- a-InGaO (In:Ga = 1:2), O atom (neighbours Ga at 1.88 Å (which has 4 O), Ga at 1.94 Å (4 O), In at 2.23 Å (6 O), In at 2.31 Å (6 O)), sample 3, generated by quenching, no defect introduced, smeared by 1 eV, energy axis anchored to the peak position measured for ZnO: LAK with a full core hole on r2SCAN geometries (remark: not checked against measurements; a learned potential made the glass) σ_peak (O K-edge absorption, 1st of 2 peaks) 1.43 Mb, X-ray absorption cross-section σ at the 2nd of 2 O K-edge peaks 0.98 Mb
- amorphous In-Zn oxide (In:Zn = 5:1), O atom (of a hydroxyl; neighbours Zn at 2.01 Å (which has 4 O), In at 2.17 Å (5 O); H at 0.968 Å; 0.97 Å from the defect) at interstitial H (charge +1; as a hydroxyl; nearest metals Zn at 2.4 Å, In at 2.7 Å, In at 2.8 Å, In at 3.0 Å and In at 3.5 Å), 1 eV broadening, energy scale calibrated to ZnO's measured peak: LAK with a full core hole on r2SCAN geometries (remark: not checked against measurements; a learned potential made the glass) σ_peak (O K-edge absorption, 1st of 2 peaks) 1.36 Mb, X-ray absorption cross-section σ at the 2nd of 2 O K-edge peaks 0.43 Mb
- amorphous In-Ga oxide (In:Ga = 3:1), O atom (neighbours In at 2.14 Å (which has 4 O), In at 2.21 Å (6 O), In at 2.27 Å (5 O), In at 2.27 Å (6 O); 2.16 Å from the defect) at an O vacancy (charge +2; the missing O was bonded to 3 In and 1 Ga; nearest metals In at 2.1 Å, In at 2.2 Å, In at 2.6 Å, Ga at 2.6 Å and In at 3.6 Å), 1 eV broadening, energy scale calibrated to ZnO's measured peak: LAK with a full core hole on r2SCAN geometries (remark: not checked against measurements; a learned potential made the glass) σ_peak (O K-edge absorption, 1st of 2 peaks) 1.18 Mb, X-ray absorption cross-section σ at the 2nd of 2 O K-edge peaks 0.84 Mb
- In-Ga-Zn oxide (amorphous, 2:3:1 metal atomic ratio), O atom (neighbours Ga at 1.82 Å (which has 4 O), Zn at 1.94 Å (4 O), In at 2.08 Å (5 O)), sample 8, generated by quenching, no defect introduced, smeared by 1 eV, energy axis anchored to the peak position measured for ZnO: r2SCAN with half a core hole (remark: not checked against measurements; a learned potential made the glass) σ_peak (O K-edge absorption, 1st of 4 peaks) 0.99 Mb, X-ray absorption cross-section σ at the 2nd of 4 O K-edge peaks 0.76 Mb, σ_abs at the 3rd of 4 O K-edge peaks 0.62 Mb, σ_peak (O K-edge, peak 4 of 4) 0.54 Mb